Simulation summary

With r2SCAN ΔSCF on r2SCAN+rVV10 geometries, we obtain for a Fe atom (in C5H5FeO3; bonded to 3 C, and to 2 O of the surface) of the adsorbed product of the step O-Fe(C5H5)* + O3 → O-Fe(C5H5O3)* (earlier: FeCp2 binds at O-H and loses Cp as CpH) on α-cristobalite SiO2(101) slab with single (Q3) silanols at a coverage of 4.9 nm⁻² (coverage 0.61 per nm²) (remark: not checked against measurements; the product may have lower forms; about the mean of a spin-split line; less sure for a transition metal in a compound) an initial-state part of the Fe 2p3/2 shift (relative to Fe bonded to 10 C in gaseous FeCp2) of 1.03 eV.